Formula & Space group & System & Method & Remark & Calculated E$_g$ [eV] & experiment \\
\hline
MnFe$_2$PtNi$_2$ & Pmmm, No. 47 & - & PBEsol+DMFT & - & 0.00 & - \\
Cs$_4$TaV$_3$N$_8$ & P$\bar{4}$m2, No. 115 & in the Cs$_4$TaNb$_3$N$_8$ lattice & HSE06 hybrid DFT & - & 1.26 & - \\
SnReS4 & C2/m & at 6 GPa & r2SCAN-L & - & 0.00 & - \\
Cu4AlInS6 & Cm & -1% uniaxial strain along [001] & HSE06 hybrid DFT & - & 0.00 & - \\
C49 hafnium digermanide & - & uniaxial [100] strain of +3%, laterally clamped & r2SCAN meta-GGA & - & 0.00 & unstrained HfGe2 (Cmcm): band gap = 0 eV (a metal, no gap) \\
trigonal CoCsH$_6$Zn & No. 149 & - & HSEsol & - & 3.09 & - \\
YIn$_2$AlN$_4$ & P4/mmm, No. 123 & - & DFT (PBEsol) & - & 0.24 & - \\
Mn$_5$B$_2$ & C2/c, No. 15 & +2% uniaxial deformation along [010] & HSE12s & - & 0.00 & - \\
HfFeCd$_4$ & F$\bar{4}$3m, No. 216 & - & r2SCAN meta-GGA & not the ground state & 0.00 & - \\
Mg$_5$OSe$_4$ & Immm, No. 71 & - & evGW0@r2SCAN & - & 2.97 & - \\
YMnPtP$_2$ & I$\bar{4}$m2, No. 119 & - & HSE06 hybrid DFT & - & 0.00 & - \\
HgCd6Te7 & I-4m2 & - & HSE06 hybrid DFT & - & 1.21 & - \\
CoPtCu$_3$Al$_3$ & P4mm, No. 99 & - & r2SCAN meta-GGA & - & 0.00 & - \\
ordered Sc$_{0.25}$In$_{0.25}$Al$_{0.5}$N & C2/m, No. 12 & - & DFT (PBEsol) & - & 1.91 & - \\
ordered In$_{0.5}$Ga$_{0.5}$P$_{0.75}$Sb$_{0.25}$ & Cm, No. 8 & (010) plane strained biaxially by +3% & DFT (PBEsol) & - & 0.00 & - \\
Ta$_4$Nb$_7$ & P$\bar{1}$, No. 2 & P = 3 GPa & r2SCAN meta-GGA & - & 0.00 & - \\